Simulation summary

Within r2SCAN with HSE06's shift, glassy (Al2O3)0.471(B2O3)0.21(SiO2)0.319 (remark: a learned potential made the glass) is found to have a calculated Tauc gap of 6.35 eV and a refractive index at 633 nm of 1.597.
Within r2SCAN with HSE06's shift, amorphous Si53Al47 oxynitride with 39% N (remark: a learned potential made the glass) is found to have a calculated Tauc gap of 5.23 eV and a refractive index at 633 nm of 1.786.
glassy Ge15Te8S77 (at.%) was studied in r2SCAN with HSE06's shift (remark: a learned potential made the glass), where its refractive index at 1550 nm equals 2.197.
amorphous Al57Mg33Lu10 oxide was studied in r2SCAN+rVV10 (remark: a learned potential made the glass), where its density equals 3.900 g/cm³, its Young's modulus equals 137 GPa, its mean coordination of the cations equals 4.74, its mean bond length equals 1.938 Å and its formation energy equals -3.20 eV/atom.
Within r2SCAN+rVV10, glassy Ge25As17Te14Se44 (at.%) (remark: a learned potential made the glass) is found to have a density of 4.562 g/cm³, a Young's modulus of 18.9 GPa, a mean coordination of 2.65, a mean bond length of 2.458 Å and a formation energy of -0.0925 eV/atom.
glassy (SiO2)0.768(P2O5)0.13(GeO2)0.102 was studied in r2SCAN with HSE06's shift (remark: a learned potential made the glass), where its calculated Tauc gap equals 6.14 eV and its refractive index at 633 nm equals 1.499.
Within r2SCAN+rVV10, amorphous Si74N26 at 2.458 g/cm³ (remark: a learned potential made the glass) is found to have a Young's modulus of 142 GPa, a mean coordination of 3.69, a mean bond length of 2.116 Å, a formation energy of -0.270 eV/atom and a pressure of -2.3 GPa.
amorphous Si63Al37 oxide was studied in a learned potential, where its density equals 2.374 g/cm³, its number density equals 70.97 atoms/nm³ and its mean coordination of the cations equals 4.065.
glassy Si0.76La0.15Al0.09O1.344N0.357 was studied in HSE06 (remark: a learned potential made the glass), where its calculated gap with tail states equals 4.76 eV.
Within r2SCAN+rVV10, amorphous As21Ge21Se49Te9 (remark: a learned potential made the glass) is found to have a density of 4.482 g/cm³, a Young's modulus of 17.5 GPa, a mean coordination of 2.63, a mean bond length of 2.442 Å and a formation energy of -0.100 eV/atom.
glassy (HfO2)0.523(SiO2)0.256(TiO2)0.195(Al2O3)0.026 was studied in r2SCAN with HSE06's shift (remark: a learned potential made the glass), where its calculated Tauc gap equals 4.50 eV and its refractive index at 633 nm equals 1.967.
Within r2SCAN, amorphous Al69Si31 oxynitride with 32% N (remark: a learned potential made the glass) is found to have a static dielectric constant of 8.92.
glassy Si0.42Al0.23Zr0.23B0.12O0.838N0.658 was studied in r2SCAN with HSE06's shift (remark: a learned potential made the glass), where its calculated Tauc gap equals 3.74 eV and its refractive index at 633 nm equals 1.973.
glassy (In2O3)0.403(Ga2O3)0.21(ZnO)0.242(SiO2)0.145 was studied in r2SCAN (remark: a learned potential made the glass), where its static dielectric constant equals 14.4.
Within r2SCAN, amorphous La47Sc30Al23 oxynitride with 50% N (remark: a learned potential made the glass) is found to have a static dielectric constant of 25.2.
Within r2SCAN with HSE06's shift, glassy Ge15As35Te50 (at.%) (remark: a learned potential made the glass) is found to have a refractive index at 1550 nm of 4.289.